First-principles data

Within r2SCAN, Ag3O4 (P21/c) is found to have a mass density of 7.04 g/cm3, an energy relative to competing phases of 45 meV atom⁻¹, a cohesive energy of 2.95 eV atom⁻¹ and a DOS at the Fermi level of 0.38 per eV per atom.

Within r2SCAN, Al8Fe4Tb (I4/mmm) is found to have a mass density of 5.23 g/cm3, an energy relative to competing phases of -27 meV atom⁻¹ and a DOS at the Fermi level of 0.48 per eV per atom.